Formula  Symmetry  System  Theory  Remark  Result
InAl3N4  Cm  V on In's site  the study of a defect (r2SCAN, against HSE06's band edges)  -  defect formation energy (DFE) with E$_F$ at the center of the band gap, under defect-favoring growth conditions 0.16 eV
Li4CaP2  R-3m  -  r2SCANh  -  volume 16.6 Å^3/atom
SnWO4  Pnna  -  HSE06  -  electron complexity factor (HSE06) 3.9; effective mass m* of electrons along the axis of smallest mass from the HSE06 hybrid functional 0.66 m_0; minimum same-k energy spacing from the lowest conduction band to the next near the conduction band minimum in HSE06 0.00 eV; assured Fermi surface complexity factor for electrons from HSE06 3.9; assured DOS mass m$_d$* for electrons from HSE06 3.40 m_0; smallest vertical energy difference, up to 5 eV, between the electron band and the next band near the conduction band edge in HSE06 0.00 eV
Nd$_2$HgO$_4$ (neodymium mercury oxide)  C2/m, #12  -  HSE06  4f levels left out  calculated VBM–CBM gap 3.76 eV
ThRu2Si2  I4/mmm  -  r2SCAN  -  net magnetization 0.00 μB per atom
Fe$_2$Mg$_2$Ge$_2$N  C2/m, #12  neutral nitrogen vacancy (V$_{\mathrm{N}}$)  r2SCAN  -  net magnetic moment of the vacancy supercell relative to the pristine supercell 0.00 μ_B
RbNdS$_2$ (rubidium neodymium sulfide)  R$\bar{3}$m, #166  -  r2SCAN+rVV10  -  bulk modulus 45 GPa
Cu$_6$ZrO$_8$ (copper zirconium oxide)  Fm$\bar{3}$m, #225  -  r2SCAN  -  volume 12.9 Å^3/atom
Ag2ZnIn2S5  Cm  (010) surface  r2SCAN  -  ionization energy 5.63 eV
In$_2$Ti$_2$O$_7$ (indium titanium oxide)  C2/m, #12  -  r2SCAN (on a learned potential's structures, which DFT didn't relax again where its forces were small, with any size correction from that potential's own relaxations)  -  interstitial Cu migration barrier along the lowest-energy path 0.257 eV
Na$_3$Ir$_4$Ge$_4$ (sodium iridium germanide)  I$\bar{4}$3m, #217  -  PBEsol  -  formation enthalpy -0.28 eV atom⁻¹
ordered ZnTe$_{0.5}$Se$_{0.5}$  R3m, #160  -  r2SCAN  -  volume 25.6 Å^3/atom